First-principles data

## pristine am-InGaZnO4 surface, N atom (bonded to 2 C and Si, and to Zn of the surface) of intact adsorbed SiMe3(NMe2), coverage 0.86 per nm²
HSE06 ΔSCF on r2SCAN+rVV10 geometries results
remark: not checked against measurements; one small patch, and a learned potential made the glass
binding-energy offset of the N 1s XPS peak from that of N bonded to 2 C and one Si in gas-phase N-(trimethylsilyl)dimethylamine: 1.68 eV

## adsorbed MoCl5 on a fluorinated monoclinic HfO2 (-111) surface carrying 18.3 F atoms per nm², coverage 0.76 per nm², intact
r2SCAN+rVV10 results
remark: not checked against measurements; the surface is metastable, as it has a lower form; a bond of the surface opens
adsorption energy, defined as E(adsorbate/surface) − E(surface) − E(free adsorbate): -0.93 eV

## amorphous HfF4, reaction Hf(PMe3)* + 4 F* → Hf vacancy + HfF4(PMe3)(g) at a top Hf atom (originally bonded to 6 F), 1.39 nm² cell
ωB97M-V//r2SCAN+rVV10 results
remark: not checked against measurements; one site of one small amorphous model
energy change on desorption of the etch product: 3.66 eV

## amorphous oxide with a metal composition of In:Ga:Zn = 4:1:1, In atom (bonded to 4 O; 2.87 Å from the defect) at an O vacancy holding one H (charge -1; as H on metal; the missing O was bonded to 3 In and 1 Ga; nearest metals In at 2.2 Å, In at 2.2 Å, Ga at 2.6 Å, In at 2.9 Å and In at 3.0 Å)
r²SCAN results
remark: not checked against measurements; a learned potential made the glass; metals trap two of the electrons, and in HSE06 such forms are almost never as stable as charge +1; includes a lasting rearrangement of the glass; without the cell's charged background, about 0.2 eV higher per unit of positive charge; with the core hole its sign may differ
initial-state In 1s binding energy relative to the average for indium in the defect-free film: 0.66 eV
initial-state contribution to the In 1s binding energy shift, referenced to the same atom with no defect present: 0.21 eV

## AlN (aluminum nitride) [P63mc], wurtzite structure, in shear on (10-10) along [-12-10], other stresses relaxed
GGA-PBEsol results
true shear stress τ at γ = 1.4%: 1.70 GPa
true shear stress τ at γ = 3.5%: 4.20 GPa
true shear stress τ at γ = 7%: 8.16 GPa
true shear stress τ at γ = 10.5%: 11.5 GPa
true shear stress τ at γ = 14%: 14.2 GPa
true shear stress τ at γ = 17.5%: 16.0 GPa

## Si0.5Ge0.5(100)-(2×1), with one H on each dimer atom, etch step (*Ge)2(*SiH)GeH + HCl(g) → (*Ge)2(*SiH)GeCl + H2(g) (HCl replacing H), 1.22 nm² cell
transition-state theory on rev-vdW-DF2//r2SCAN+rVV10 results
remark: r2SCAN+rVV10 missed its lab check on barriers; one random arrangement of the alloy
log10 of the rate per empty site in s⁻¹ for gas-phase reactant at 1 Torr crossing the barrier at 25 °C: -11.0
log10 of the rate per empty site in s⁻¹ for gas-phase reactant at 1 Torr crossing the barrier at 250 °C: -4.7
log10 of the rate per empty site in s⁻¹ for gas-phase reactant at 1 Torr crossing the barrier at 600 °C: -1.3
log10 of the unimolecular rate constant in s⁻¹ at 25 °C, adsorbed state to transition state: -4.6
log10 of the unimolecular rate constant in s⁻¹ at 250 °C, adsorbed state to transition state: 2.8

## RuO(C2H5)F3* → RuOF3* + C2H5* on Ru(0001)
rev-vdW-DF2 results
remark: further bonds break past the saddle
ruthenium-carbon distance in the activated complex (bond being broken): 2.51 Å
imaginary frequency of the transition state (magnitude, rigid slab): 196 cm-1
q_Bader(ads) at the TS: -1.61 e
zero-point energy correction to the forward activation energy: -0.05 eV

## clean (010)-oriented NiSi surface (Pnma convention, b shorter than a and c), C atom (in C10H10Ru; bonded to H, 2 C and Ru; one of 8 alike) of reacted RuCp2 (rearranged), coverage 0.89 per nm²
RPBE ΔSCF on r2SCAN+rVV10 geometries results
remark: not checked against measurements; the thin slab distorts; the surface is metastable, as it has a lower form; other products may be lower
C 1s XPS chemical shift vs. C bonded to H, 2 C and Ru in RuCp2 vapor with the work function of the adsorbate-free surface added: -0.13 eV

## Al(acac)I2* on Al/Ir-terminated IrAl(110), acac: acetylacetonate
detailed balance with unit sticking on optB88-vdW//rev-vdW-DF2 results
remark: the same calculation in rev-vdW-DF2 missed its lab check on binding energies; some starts fell apart, so it may be short-lived
log10 of the desorption rate constant in s⁻¹ at 200 °C: -3.7
log10 of the desorption rate constant in s⁻¹ at 300 °C: 0.5
log10 of the desorption rate constant in s⁻¹ at 400 °C: 3.5

## unpassivated Si(111)-2×2 surface with silicon adatoms, reaction Si2H6(g) → Si2H5* + H* (dissociative adsorption; Si2H5 goes to the Si rest atom and H to the Si adatom) at an adatom and the nearest rest atom (bare Si and bare Si), 1.54 nm² cell
RPBE//r2SCAN+rVV10 results
remark: r2SCAN+rVV10 missed its lab check on barriers; a lower path may exist
activation energy with respect to the adsorbed reactant: 0.73 eV
energy of the transition state above the separated reactants: 0.91 eV
activation energy of the reverse reaction: 2.21 eV
max(Ej − Ei) over all states i and later states j of the reaction path: 0.91 eV

## Ti solute at the Σ9(114)[1-10] STGB in fcc Cu, one solute atom per 1.08 nm²
RPBE results
remark: only its sign in r2SCAN was checked against measurements
ΔW_sep per solute atom (Rice-Wang), as-cleaved solute site, negative for embrittlement: 0.45 eV

## amorphous SiO2 slab bearing 4.1 OH per square nanometer of surface, band of the skeletal bend at CH bonded to two C and Hf (mixed with the skeletal bend at Hf bonded to five C, two N and O; bend of CH bonded to two C and Hf; the higher in wavenumber of 2 such; 2 modes per cell) at the reacting site before the step O-H* + O-Hf(C5H5)(NMe2)2* → (O)2Hf(C5H5)(NMe2)* + HNMe2 (earlier: HfCp(NMe2)3 binds at O-H and loses NMe2 as HNMe2), 1.5 nm² cell
r2SCAN+rVV10 results
remark: not checked against measurements; one small patch, and a learned potential made the glass
IR intensity per cell from the dynamic dipole normal to the surface: 0.2 km/mol